First-principles data

zirconium tin oxide (ZrSn2O4) (#139) was studied in an optimally tuned hybrid (PBE-based), where its tuned share of exact exchange at short range equals 30.4 % and its spread of the Wannier function that it's tuned on equals 2.67 Å².
α-SnSe (Pnma) was studied in an optimally tuned hybrid (PBE-based), where its tuned share of exact exchange at short range equals 24.0 % and its spread of the Wannier function that it's tuned on equals 5.49 Å².
barium calcium gallium oxide (BaCaGa4O8) (#44) was studied in an optimally tuned hybrid (PBE-based), where its tuned share of exact exchange at short range equals 28.0 % and its spread of the Wannier function that it's tuned on equals 1.10 Å².
Within an optimally tuned hybrid (PBE-based), rubidium polyphosphate (#63) is found to have a tuned share of exact exchange at short range of 36.9 % and a spread of the Wannier function that it's tuned on of 0.88 Å².
Within an optimally tuned hybrid (PBE-based), perovskite YGaO3 is found to have a tuned share of exact exchange at short range of 26.2 % and a spread of the Wannier function that it's tuned on of 1.16 Å².